Simulation summary

When NbRuRhAl (P4mm, tetragonal) is calculated with PET-OMat-S (machine-learned potential), the G_H is 72.30 GPa, the modulus of elasticity (Hill average) is 194.1 GPa, the elastic modulus C11 is 276.2 GPa, the elastic modulus C12 is 152.4 GPa, the elastic modulus C13 is 180.8 GPa and the elastic modulus C33 is 271.3 GPa.
When neutral V_Ga in Ir7Ga (Fm-3m, cubic) (32-atom host supercell) is calculated with DFT (r2SCAN) (remark: doubtful), the DOS near E_F (about ±0.4 eV) is 0.782 states/eV per atom.